DFT results

DFT (PBEsol) gives Cu2CdSnSe2Te2 [Fmm2, orthorhombic] (remark: doubtful: the average over energy may be far from the value at the Fermi level itself, and can even change the other way) a density of states within about 0.4 eV of the Fermi level of 0.158 states/eV per atom. r2SCAN+rVV10 predicts that D1a WNi4 has a density of states within about 0.4 eV of the Fermi level of 0.955 states/eV per atom. mBEEF predicts that hafnium zirconium carbide (Hf2Zr5C7) [R-3m, rhombohedral] has a density of states within about 0.4 eV of the Fermi level of 0.136 states/eV per atom. HSE06+D3(BJ) gives TiMoS2Se2 [P3m1, trigonal] a density of states within about 0.4 eV of the Fermi level of 0.155 states/eV per atom. DFT-LDA predicts that Hf3V3Ag4 [Amm2] has a density of states within about 0.4 eV of the Fermi level of 0.948 states/eV per atom. r2SCAN+rVV10 predicts that lanthanum yttrium nickel germanide (LaYNi2Ge4) [C2, monoclinic] has a density of states within about 0.4 eV of the Fermi level of 0.390 states/eV per atom. r2SCAN meta-GGA predicts that zinc replacing rhodium in Rh2Pt9Au intermetallic [P4/mmm, tetragonal] (1 of 4 replaced) has a density of states within about 0.4 eV of the Fermi level of 1.302 states/eV per atom. HSE06 hybrid DFT gives nitrogen replacing carbon in Y6C2PS3 [C2/m, monoclinic] (1 of 6 replaced) a density of states within about 0.4 eV of the Fermi level of 0.177 states/eV per atom.